Computed values

Task: estimate the MACE-MPA-0 (machine-learned potential) result for TiZrSrBaO₆ in #6 (remark: doubtful: the cell and its end members may not have kept one structure).
Answer: energy of mixing ΔE_mix (reference states: BaSrTi₂O₆ and BaSrZr₂O₆, both in space group Amm2) 19.91 meV per atom